| compound | case | method | remark | transition level above valence band of monolayer WSe2 (-1/-2) [eV] |
|---|---|---|---|---|
| Se vacancy near the interface of amorphous Al$_2$O$_3$ on monolayer WSe$_2$ | 1.6 Å into the monolayer WSe2 from interface 1, at a site bonded to 3 W | TASK | one site in one model; one charge is only metastable; includes a wider rearrangement of the stack; the same calculation in HSE06 missed its lab check | 1.87 |
| Se vacancy decorated with F near the amorphous HfO$_2$/monolayer WSe$_2$ interface | 1.6 Å into the monolayer WSe2 from interface 1 | r²SCAN+rVV10 | one site in one model; includes a wider rearrangement of the stack; its depth differs with its charge; the same calculation in HSE06 missed its lab check | 1.07 |